Calculated properties

| Crystal | Space group | System | Method | Result |
|---|---|---|---|---|
| Pd5Bi2 | C2/m, No. 12 | relaxed using the r2SCAN functional, b the shortest axis and a the longest | HSE06 hybrid DFT | ⟨v_F⟩ 6.85 ×10⁵ m/s |
| CH4* → CH3* + H* on Al/Ir-terminated IrAl(110) | - | - | RPBE//rev-vdW-DF2 | forward barrier E_a,fwd, referenced to the adsorbed reactant 0.93 eV; transition-state energy relative to the gas-phase reactant 0.98 eV |